When Br replacing I (2-fold site) in a sheet of ScOI (with 25% bromine) is calculated with r²SCAN+SOC (remark: doubtful), the VBM depth below vacuum is 6.00 eV.

We ran GGA-PBEsol on the monoclinic InGaAl3Sb5 (010) surface [Cm] (d_slab = 4.4 Å) and found that its VBM depth below vacuum is 5.04 eV.

When Se replacing Br (next to 2 Lu) in a sheet of LuScS2Br2 (site fraction 1/12) is calculated with GGA-PBEsol, the VBM depth below vacuum is 6.47 eV.

We ran LDA on the (110) surface of pyrite-type PbO2 [Pa-3] (3.8 Å film) and found that its VBM depth below vacuum is 7.63 eV.

When an ultrathin sheet of trigonal Ag2TeI6 [P-31m] (4L) is calculated with HISS+SOC, the VBM depth below vacuum is 6.53 eV.

We ran r²SCAN+D3(BJ) on an ultrathin sheet of monoclinic LuSbI6 [C2] (1 layer thick) and found that its VBM depth below vacuum is 6.43 eV.

When the tetragonal Mg2AgAlS4 (100) surface [I-42m] (d_slab = 5.7 Å) is calculated with r²SCAN, the VBM depth below vacuum is 6.35 eV.

We ran MS1 on the (010) surface of Hg2ZnSeTe2 [Cm] (8.8 Å film) and found that its VBM depth below vacuum is 5.23 eV.